Fe at an interstitial site (Fe_i) in 2H-WS2 (space group P6_3/mmc) was studied in DD-RSH-CAM (remark: a lower state may be missing; less sure for a partly filled d or f shell; this method missed its lab check), where its (+1/+2) level relative to the valence band maximum equals 1.15 eV, its (+1/+2) level's depth below the conduction band minimum equals 0.47 eV, its (0/+1) level relative to the valence band maximum equals 1.51 eV and its (0/+1) level's depth below the conduction band minimum equals 0.11 eV. Within r2SCAN, Au on Si's site in 4H-SiC (space group P63mc) (in its lowest form at each charge) (remark: not checked against measurements) is found to have a (-1/0) level relative to the valence band maximum of 1.24 eV, a rate of change with pressure of ET − EV for the (0/-1) level of 3 meV/GPa and a linear pressure coefficient of E_CBM − ε(0/-1) of -1 meV/GPa.